Computed values

With hybrid DFT (HSE06), we obtain for a neutral vacancy on the In sublattice (7-fold site) in In7Mg2Ba3 (space group C2/m, No. 12) (relative to the pure elements, supercell of 36 atoms) (remark: doubtful: it includes the strain energy of another functional's geometry) a defect formation enthalpy ΔHf of 1.06 eV.
Calculations on a neutral Al-on-Ga antisite (site 3 of 4) in Ga4Al4P7As (space group R3m) (48-atom cell, from the pure elements) with DFT-PBEsol yield a defect formation enthalpy ΔHf of -0.34 eV.
Calculations on a neutral Cr vacancy in Hf2Cr3Mn (space group R-3m) (24-atom cell, from the pure elements) with SCAN+rVV10 (remark: doubtful: it includes the strain energy of another functional's geometry) yield a defect formation enthalpy ΔHf of 3.36 eV.
With SevenNet-0 (machine-learned potential), we obtain for a neutral vacancy on the Fe sublattice in PtRh2Fe (space group P4/mmm, No. 123) (relative to the pure elements, supercell of 32 atoms) a defect formation enthalpy ΔHf of 1.63 eV.
With WC, we obtain for a neutral vacancy on the Te sublattice (next to 1 Cd and 5 Sn) in Sn4CdTe5 (space group I4/mmm, No. 139) (relative to the pure elements, supercell of 50 atoms) (remark: doubtful: it includes the strain energy of another functional's geometry) a defect formation enthalpy ΔHf of 2.25 eV.
Calculations on a neutral vacancy on the Zn sublattice in ZnSc2Y (space group P4/mmm, No. 123) (relative to the pure elements, supercell of 32 atoms) with hybrid DFT (HSE06) (remark: doubtful: it includes the strain energy of another functional's geometry) yield a defect formation enthalpy ΔHf of 1.80 eV.
With DFT-PBEsol, we obtain for a neutral H interstitial defect in ZnMoZrHf (space group F-43m, No. 216) (relative to the pure elements, supercell of 32 atoms) a defect formation enthalpy ΔHf of -0.36 eV.
With MACE-MPA-0+D3(BJ) (machine-learned potential), we obtain for a neutral O vacancy (site 4 of 6) in Hf3ZrO8 (space group Amm2) (24-atom cell, from the pure elements) a defect formation enthalpy ΔHf of 6.01 eV.